Simulation summary

Q: What does LAK on r2SCAN geometries give for an O atom (bonded to 3 In and 1 Ga; 3.15 Å from the defect) at interstitial H (charge +1; as a hydroxyl; nearest metals In at 2.6 Å, In at 2.7 Å, In at 2.8 Å, Ga at 2.8 Å and In at 2.9 Å) in amorphous multicomponent oxide with In, Ga and Zn cations in a mole ratio of 3:1:2 (remark: such values missed their lab check; a learned potential made the glass)?
A: The ¹⁷O NMR quadrupolar coupling parameter C_Q is 2.94 MHz.

Q: What does r2SCAN give for an O atom (bonded to 2 Ga and 1 Zn; 2.60 Å from the defect) at an O vacancy holding one H (charge +1; as H on metal; the missing O was bonded to 2 Ga and 1 Zn; nearest metals Ga at 1.8 Å, Ga at 2.1 Å, Ga at 3.2 Å, Zn at 3.4 Å and Zn at 3.4 Å) in amorphous multicomponent oxide with In, Ga and Zn cations in a mole ratio of 1:1:2 (remark: such values missed their lab check; a learned potential made the glass; includes a lasting rearrangement of the glass)?
A: The ¹⁷O NMR quadrupolar coupling parameter C_Q is 5.14 MHz and the asymmetry parameter η of the electric field gradient tensor is 0.58.

Q: What does r2SCAN give for an O atom (bonded to 1 In and 2 Zn; 3.53 Å from the defect) at an O vacancy holding one H (charge -1; as H on metal; the missing O was bonded to 2 In and 1 Ga; nearest metals Ga at 1.9 Å, In at 2.0 Å, In at 3.1 Å, Zn at 3.1 Å and In at 3.8 Å) in low-density amorphous InGaZnO4 (4.75 g/cm³) (remark: such values missed their lab check; a learned potential made the glass; it may ionize in a larger cell; metals trap two of the electrons, and in HSE06 such forms are almost never as stable as charge +1)?
A: The ¹⁷O NMR quadrupolar coupling parameter C_Q is 4.55 MHz and the asymmetry parameter η of the electric field gradient tensor is 0.35.

Q: What does HSE06 on r2SCAN geometries give for an O atom (bonded to 4 In; 2.86 Å from the defect) at an O vacancy (charge +2; the missing O was bonded to 3 In and 1 Zn; nearest metals Zn at 2.1 Å, In at 2.4 Å, In at 2.7 Å, In at 2.8 Å and Ga at 3.2 Å) in amorphous multicomponent oxide with In, Ga and Zn cations in a mole ratio of 4:1:1 (remark: such values missed their lab check; a learned potential made the glass; includes a lasting rearrangement of the glass)?
A: The ¹⁷O NMR quadrupolar coupling parameter C_Q is -1.01 MHz.

Task: estimate the r2SCAN result for an O atom (neighbours Ga at 1.81 Å (which has 3 O), Ga at 1.90 Å (4 O), Zn at 2.09 Å (4 O); 2.7 Å from the defect) at an O vacancy (charge +2; the missing O was bonded to 2 Ga and 1 Zn; nearest metals Ga at 2.3 Å, Zn at 2.7 Å, Ga at 3.2 Å, Ga at 3.4 Å and Zn at 3.5 Å) in amorphous In-Ga-Zn oxide (In:Ga:Zn = 1:3:2) (remark: such values missed their lab check; a learned potential made the glass).
Answer: ¹⁷O NMR quadrupolar coupling parameter C_Q 4.40 MHz and asymmetry parameter η of the electric field gradient tensor 0.63

Task: estimate the HSE06 on r2SCAN geometries result for an O atom (bonded to 1 In and 2 Ga at 1.81 to 2.13 Å) (the lower in coupling of 2 such) in amorphous In-Ga mixed oxide with a molar In-to-Ga ratio of 1:2 (defect-free, melt-quenched sample 1) (remark: such values missed their lab check; a learned potential made the glass).
Answer: ¹⁷O NMR quadrupolar coupling parameter C_Q 4.72 MHz

Q: What does HSE06 on r2SCAN geometries give for an O atom (bonded to 2 In and 2 Zn; 3.22 Å from the defect) at an O vacancy holding one H (charge -1; as H on metal; the missing O was bonded to 2 In, 1 Ga and 1 Zn; nearest metals In at 2.0 Å, Zn at 2.0 Å, Ga at 2.5 Å, In at 2.6 Å and Zn at 3.1 Å) in amorphous multicomponent oxide with In, Ga and Zn cations in a mole ratio of 1:3:6 (remark: such values missed their lab check; a learned potential made the glass; the structure isn't a minimum in HSE06; metals trap two of the electrons, and in HSE06 such forms are almost never as stable as charge +1; includes a lasting rearrangement of the glass)?
A: The ¹⁷O NMR quadrupolar coupling parameter C_Q is -0.74 MHz.

Q: What does r2SCAN with semicore states give for an O atom (bonded to 1 Ga and 3 Zn at 1.93 to 2.02 Å) in amorphous In-Ga-Zn oxide (In:Ga:Zn = 1:2:1) (defect-free, quenched sample 4) (remark: such values missed their lab check; a learned potential made the glass)?
A: The ¹⁷O NMR quadrupolar coupling parameter C_Q is 1.44 MHz.